Calculated properties

crystal, symmetry, case, theory, remark, result
Pb4SnSSe4, I4/m, -, r2SCAN, -, cell parameter a 9.656 angstrom; cell parameter along the c axis 6.118 angstrom; ρ_calc 7.542 g/cm³; average nearest-neighbor distance 2.994 angstrom; closest atom–atom distance 2.984 angstrom
Cs2AgAuCl2F4, Fmmm, -, PBEsol, doubtful: the cell and its end members may not have kept one structure, ΔH_mix relative to Cs2AgAuF6 (I4/mmm) and Cs2AgAuCl6 (I4/mmm) 25.90 meV per atom
Fe5Si, P4/mmm, -, PBEsol, doubtful: it relaxed to a cell whose proportions differ from the given one's by over 8%, formation energy from the elements -0.19 eV per atom
LiCrBr4, P2/m, -, rVV10, -, total magnetic moment per atom 0.50 μB per atom
Ga2AsSb, Cm, "substitutional zinc on the gallium site (site 4 of 8), 1 out of 24", HSE06, -, calculated E_LUMO − E_HOMO 0.000 eV
BaCu4Se3, Cmcm, "substitutional chlorine on the selenium site (6-fold site), 1 out of 12", HSE06, -, calculated width of the largest electronic gap close to EF 1.240 eV; calculated E_LUMO − E_HOMO 0.000 eV
HgZnS2(100) surface, Pmn21, 9.8 Å thick film, Stillinger-Weber (force field), -, surface energy 0.88 J/m²
TiTaC, R3m, "Sn substituting for Ta (site 1 of 2), 1 in 8", PBEsol, -, substitutional energy 2.54 eV
Zn2ZrTiSn2O10, Cm, -, HSE06, -, cell volume per atom 12.8 Å3/atom
HgZn2Se2Te(11-20) surface, P3m1, 8.4 Å thick film, BLYP+D3, doubtful: it includes the strain energy of another functional's geometry, surface energy 0.45 J/m²
Ti2CuH2(100) surface, I4/mmm, 7.8 Å thick film, optB88-vdW, doubtful: it includes the strain energy of another functional's geometry, surface energy 1.94 J/m²
CoAl6Ge2(10-10) surface, P-62m, 23.0 Å thick film, HISS, -, calculated electronic band gap 0.00 eV